Simulation summary

| Formula | Space group | Functional | Field gradient Vzz (Ni) [×10²¹ V/m²] | Field gradient's asymmetry (Ni) | Quadrupole coupling size (Ni) [MHz] | Highest NQR line (Ni) [MHz] | Field gradient Vzz (Al) [×10²¹ V/m²] | Field gradient's asymmetry (Al) |
|---|---|---|---|---|---|---|---|---|
| monoclinic Ni2Pd8Al | C2/m | r²SCAN | 2.58 | 0.86 | 10.1 | 5.64 | -0.77 | 0.32 |